## RuAl [No. 221], randomly located carbon interstitial defects (C_i), concentration of 2.8 per 100 host sites, no thermal vibrations, isotropic average
LDA + Kubo-Greenwood on PBEsol geometries results
remark: not checked against measurements
residual resistivity ρ_0: 10.0 μΩ·cm
residual resistivity per unit defect concentration: 3.5 μΩ cm per % of sites

## Pt [No. 225], atomic oxygen adsorbed on the (111) surface, O adsorbed at the close-packed B step (triangular microfacet) of unreconstructed stepped (332) with 12.8 Å wide terraces, coordinated to 2 edge Pt, one adsorbate every 8.3 Å along the step
DFT (PBEsol) results
remark: not checked against measurements
E − E(most stable terrace site): -0.12 eV

## pair of neutral He and Mo atoms in vacuum, energetically most favorable electronic state identified
scalar-relativistic r2SCAN results
HOMO energy at 0.07 Å: -4.34 eV
HOMO energy at 0.1 Å: -4.26 eV
HOMO energy at 0.125 Å: -4.27 eV
HOMO energy at 0.15 Å: -4.31 eV
HOMO energy at 0.2 Å: -4.44 eV
HOMO energy at 0.25 Å: -4.47 eV

## interstitial oxygen near the interface between amorphous HfO₂ and the underlying amorphous InGaZn₄O₇, 3.1 Å into the amorphous InGaZn4O7 from interface 1, bonded to 1 Ga + 1 In + 2 Zn at charge 0, bonded to 1 Ga + 1 In + 2 Zn at charge -2
HISS results
remark: one site in one model; shallow levels aren't counted; includes a wider rearrangement of the stack
energetically favored charge state with the Fermi level at the top of the valence band of amorphous InGaZn₄O₇: 0.00 e
stable defect charge for the Fermi level at the bottom of the conduction band of amorphous InGaZn₄O₇: -2 e

## Al [Fm-3m], Mn migration by the vacancy mechanism, path: the lowest for long-range travel, on Al's site, paired with a vacancy of Al
DFT (PBEsol) results
remark: a rival form or path lies close; it may have changed its form; this method missed its lab check
activation energy for migration in the most favorable orientation, (111) biaxial strain of -2%: 1.432 eV

## B impurity at a coherent Ir(111)–Ru(0001) interface, 1 solute per 0.77 nm², 1:1 surface unit cell match, twist angle 0°, Ru strain 0.5% and 0.5%
r2SCAN meta-GGA results
remark: not checked against measurements; an idealized interface, with no sites tried inside the Ru; the conductor would break within itself first
free surface segregation energy, bulk Ir interstitial site → Ir fracture surface (negative when surface-bound): -1.34 eV

## the reaction CCHCO* → CHC* + CO* on Co(0001)
rev-vdW-DF2 results
remark: this method missed its lab check
activation energy from the adsorbed reactant: 0.52 eV

## gas-phase reaction V(NiPr2)4 → V(NiPr2)3 + NiPr2
a collision-limit estimate on r2SCAN-D4//PBE0-D3(BJ) results
remark: not checked against measurements
log₁₀ of the upper-bound high-pressure-limit rate coefficient in s⁻¹ at 200 °C: -0.9
log₁₀ of the upper-bound high-pressure-limit rate coefficient in s⁻¹ at 300 °C: 3.0
log₁₀ of the upper-bound high-pressure-limit rate coefficient in s⁻¹ at 400 °C: 5.7